Within LAK on r2SCAN geometries, an In atom (bonded to 6 O; 2.88 Å from the defect) at an O vacancy (charge +2; the missing O was bonded to 4 In; nearest metals In at 2.0 Å, In at 2.5 Å, In at 2.9 Å, In at 3.0 Å and Zn at 3.2 Å) in amorphous indium-zinc oxide (5:1 In:Zn) (remark: such values missed their lab check, which had only other elements; a learned potential made the glass; includes a lasting rearrangement of the glass) is found to have a ¹¹⁵In NMR quadrupolar coupling parameter C_Q of 118 MHz.
Within r2SCAN on HSE06 geometries, the lithium-silicon pair (LiGa–SiGa) in GaN (charge +1, spin 1, about C1 symmetry, nucleus: Ga with 4 N at 1.92 to 1.98 Å, 1.94 Å from the atom with the most spin) (remark: the isotropic part lacks core polarization; in a test radical the isotropic part was over 25% off the all-electron value) is found to have a Fermi contact term for ⁶⁹Ga of -52.0 MHz and an axial hyperfine coupling constant b of ⁶⁹Ga (with A∥ = a + 2b) of 0.59 MHz.
Within ωB97M-V/C-PCM//B3LYP-D4, aqueous F⁻ etching of the Si-N bond in the SiF₂-NH segment of the cyclic silicon nitride model cluster SiF₂NH(SiH₂NH) (with 3 extra explicit water molecules and 1 M etchant, via an associative route) (remark: this method missed its lab check; ωB97M-V's Si-N barriers are far below those from measured etch rates) is found to have a Gibbs free energy of activation ΔG‡ at 25 °C for the greatest climb from the reactants or any previously reached minimum of 33.8 kJ/mol and a log10 of the reaction rate per bond in 1/s from the Eyring equation at 25 °C with 1 M etchant of 6.9.
the reaction Ir(hfac)(CO)2(g) + CH3OH(g) + 7/2 O2(g) → Ir(s) + 3 CF2O(g) + 3 CO2(g) + 2 CO(g) + 3/2 H2(g) + H2O(g) (hfac: hexafluoroacetylacetonate) was studied in rev-vdW-DF2 (remark: this method missed its lab check, putting depositions too far uphill), where its reaction energy from total electronic energies equals -12.58 eV, its Gibbs free energy change at 200 °C for gaseous reactants and products each at 1 bar equals -16.48 eV, its Gibbs free energy change at 300 °C for gaseous reactants and products each at 1 bar equals -17.19 eV and its Gibbs free energy change at 400 °C for gaseous reactants and products each at 1 bar equals -17.91 eV.
the aqueous conversion of [Ce(C2H6O7P2)(H2O)6]⁺ (capped square antiprismatic, doublet, ligand bound by 1 alcohol OH and 2 phosphoryl O, protonated at coordinated alcohol O and phosphoryl O ×2) to [Ce(C2H6O7P2)(H2O)5]⁺ (capped trigonal prismatic, doublet, ligand bound by 2 phosphoryl O, protonated at alcohol O and phosphoryl O ×2) (balanced by liquid water; ligand, in any protonation state: 1-hydroxyethane-1,1-diphosphonate) was studied in r2SCAN-D4/SMD//B3LYP-D4 with no outer waters (remark: not checked against measurements; Ce's f orbital was held fixed, which can move it by several kJ/mol), where its standard free energy change ΔG° at 25 °C equals 0.6 kJ/mol.
a Ga dangling bond (backed by two As and one O) near the interface of Al2O3 on cation-terminated In0.5Ga0.5As(001) (0.5 Å into the In0.5Ga0.5As from interface 2, the lower cation-terminated (001) face of In0.5Ga0.5As against Al2O3, total charge 0, reaction: Ga• + HCl → Ga-Cl + H) was studied in r2SCAN+rVV10 (remark: one path at one site in one model; the dangling bond's spin starts on another atom; not checked against measurements), where its reaction energy for infinitely separated reactants and products equals 0.29 eV.
Within ωB97M(2) with measured sublimation enthalpies, the balanced reaction PtF₆(g) + 3 CH₃CH₂OH(g) ⟶ Pt(s) + 6 HF(g) + 3 CH₃CHO(g) (remark: the same calculation in ωB97M-V missed its lab check) is found to have a 298 K reaction enthalpy of -8.54 eV.
Within vdW-DF2, Hf[N(CH3)2]4 adsorbed on a bare TiC(100) slab (non-dissociative adsorption, θ = 0.82 nm⁻²) is found to have a shortest interfacial Hf-C bond, adsorbate Hf to substrate C of 2.52 angstrom.
An In atom (bonded to 6 O; 2.62 Å from the defect) at interstitial H (charge -1; as a hydroxyl; nearest metals In at 2.5 Å, In at 2.6 Å, In at 2.8 Å, In at 2.9 Å and In at 3.0 Å) in am-In₂O₃ was studied in HSE06 on r2SCAN geometries (remark: such values missed their lab check, which had only other elements; a learned potential made the glass; it may ionize in a larger cell; metals trap two of the electrons, and in HSE06 such forms are almost never as stable as charge +1; includes a lasting rearrangement of the glass), where its ¹¹⁵In NMR quadrupolar coupling parameter C_Q equals 152 MHz.
Within rev-vdW-DF2 on r2SCAN+rVV10 geometries, the reaction Si-C + HBr → Si-Br + H-C of one molecule with one Si-C bond in a-SiOCN containing 11 at.% H (Si₄₀O₄₀N₁₈C₁₀H₁₄ cell) (at a single typical bond 1.86 Å long, where the attacked Si has 2 Si–O, 1 Si–N and 1 Si–C bonds and the leaving C has 2 C–H and 2 C–Si bonds, the reacting one at 109°, 110° and 112° to the others) (remark: barely checked against measurements; the glass is a bond-switching model; probably about 0.2 eV too low, to judge by coupled cluster on molecules; the highest of 2 saddles; a higher saddle may lie on the way) is found to have a saddle-point energy (isolated molecule + pristine glass taken as zero) of 1.53 eV and an energy barrier relative to the most stable pre-reaction complex at the bond of 2.13 eV.
Within PBEsol ΔSCF on HSE06 geometries, a Si atom (bonded to 1 O at 1.68 Å and 3 Si at 2.36 to 2.38 Å; 1.9 Å from the defect's centre; 2.6 Å into the Si from the interface) at a regular Si-Si bond with added Cl (charge 0; spin moment 1 μB; 1.0 Å into the Si from the interface) in a stack of SiO₂/Si(001) stack (structure 2) (remark: atoms' shifts narrowly missed their lab check; one small model of the interface; the named bond stays whole, and another breaks; the frozen core made Si's shifts 12% too large in test molecules) is found to have an initial-state contribution to the Si 2p core-level shift relative to the mean line position inside the defect-free Si of 0.63 eV and a screening contribution to the Si 2p binding-energy shift with respect to the average inside the silicon without the defect of 0.32 eV.
a free-standing (100) slab of tetragonal (P42/nmc) Hf₀.₅Zr₀.₅O₂ with 8 cation layers (indexed with a = 3.6 Å, b = 3.6 Å, c = 5.2 Å, alternating Hf/Zr layers, coverage of 3 H₂O per 37 Å² surface cell on each side) was studied in r2SCAN+rVV10 (remark: not checked against measurements; the bare film is only metastable; it may have no barrier to the lower form; some molecules are loosely bound and turn easily; sensitive to the arrangement of H; only metastable), where its ionisation potential shift relative to the clean slab (measured from the bulk valence band maximum, averaged over the two faces) equals -0.59 eV.
Within HSE06, an osmium substitutional (OsC) in cubic C (#227) (charge +1, spin 1/2, about D2d symmetry, nucleus: C with 4 C at 1.51 to 1.56 Å, 2.59 Å from the atom with the most spin, mean of 8 alike) is found to have an isotropic ¹³C hyperfine coupling constant of 8.60 MHz, an axial component b of the carbon-13 hyperfine tensor (A∥ = a + 2b) of 1.56 MHz, a Voronoi spin population of the atom of 0.008 electrons, a s contribution to the site's PAW-sphere spin magnetisation of 0.001 electrons and a p-orbital spin population in the atom's PAW sphere of 0.004 electrons.
A substitutional tin impurity at the gallium site (SnGa) in rhombohedral ZnInGaO₄ (#160) (ordered model, q = +1, n_def = 1×10²⁰ cm⁻³, without phonon-carrier scattering) was studied in PBEsol (partly with r2SCAN force constants) + T-matrix and Boltzmann transport (remark: the same calculation in r2SCAN missed its lab check on dopants that give free carriers; the defect's scattering is probably a little low; the real, disordered material conducts heat much less well), where its mean defect-induced phonon scattering rate at 1.5 THz equals 0.83 ns⁻¹.
Within r2SCAN on HSE06 geometries, a substitutional tungsten impurity at the hafnium site (WHf) in polar orthorhombic HfO₂ (#29) (charge 0, spin 1, about C1 symmetry, nucleus: O with 1 W at 2.10 Å and 3 Hf at 2.15 to 2.25 Å, 2.1 Å from the atom with the most spin) (remark: the electron may be partly the host's own; in a test radical the isotropic part was over 25% off the all-electron value) is found to have a ¹⁷O Fermi contact term of -2.61 MHz and an anisotropic ¹⁷O hyperfine coupling constant b (A∥ = a + 2b) of 1.76 MHz.
AlN in the sodium chloride structure with Mg occupying 18.8% of the cation positions and 6.25% of the N positions left vacant to balance the charge (0 GPa, Al₃₉Mg₉N₄₅ quasirandom supercell, single configuration) was studied in HSE06 on r2SCAN+rVV10 geometries (remark: the same calculation in r2SCAN+rVV10 missed its lab check), where its energy relative to the wurtzite phase equals 140.3 meV per formula unit.